DFT results

MS1 gives MoMnFeAl [P4mm] (+2.4% biaxial strain parallel to (100)) an average DOS within approximately ±0.2 eV of the Fermi level of 0.345 states/eV per atom, a mean magnitude of the group velocity on the Fermi surface of 2.996 10⁵ m/s, a strain-induced change in total energy of 19.40 meV atom⁻¹ and a half-trace of the in-plane stress tensor (compression negative) of 10.06 GPa.

vdW-DF-C09 gives AgBrCl [P21/m] (-1% uniaxial deformation along [010]) an average DOS within approximately ±0.2 eV of the Fermi level of 0.783 states/eV per atom, a strain-induced change in total energy of 0.124 meV atom⁻¹ and a uniaxial normal stress (compression negative) of -0.374 GPa.

HSE06 gives Sc6SbAs2Se3 [C2/m] an average DOS within approximately ±0.4 eV of the Fermi level of 0.349 states/eV per atom, a modulus of rigidity (Hill average) of 56.36 GPa, a polycrystalline Young's modulus (Hill) of 139.3 GPa, a Poisson's ratio from the Hill-averaged bulk and shear moduli of 0.236, a longitudinal sound speed in the polycrystalline material of 5.646 km/s and a transverse elastic wave velocity in the polycrystal of 3.318 km/s.

PBEsol gives ordered Rb2S0.5Se0.5 [P4/mmm] (-0.5% biaxial strain parallel to (001)) a static dielectric constant of 6.

PBEsol gives YLuO4 [C2/m] a modulus of rigidity (Hill average) of 66.84 GPa, a polycrystalline Young's modulus (Hill) of 176.4 GPa, a frequency of the highest optical mode at Γ in the computed cell of 903.6 cm⁻¹, an YO2–LuO2 mixing energy (C2/m endmembers as reference) of 1.917 meV atom⁻¹, a Poisson's ratio from the Hill-averaged bulk and shear moduli of 0.320 and a longitudinal sound speed in the polycrystalline material of 5.850 km/s.

PBEsol gives La4S2TeSeH4 [C2/m] a static dielectric constant of 15.

vdW-DF3-opt2 gives HfNbO4 [I-4m2] a lowest optical phonon frequency at Γ (imaginary shown as negative) of 126.9 cm⁻¹.

r2SCAN0 gives B2NP [Pmn21] (-1.5% uniaxial deformation along [010]) a calculated energy band gap of 2.2 eV.

optB86b-vdW predicts that CoPtNi2 [F222] has a total magnetic moment per atom of 0.8 Bohr magnetons per atom.

LDA predicts that Ba6Te2S3Se [C2] has a directionally averaged hole effective mass (harmonic mean) of 0.479 m₀.

PBEsol predicts that In2Al3As3P2 [R3m] has a m_e* of 0.09 m₀.

r2SCAN predicts that chalcopyrite CuInSe2 [I-42d] (-1.6% uniaxial strain along [110]) has a strain-induced change in total energy of 1.283 meV atom⁻¹ and a uniaxial normal stress (compression negative) of -1.052 GPa.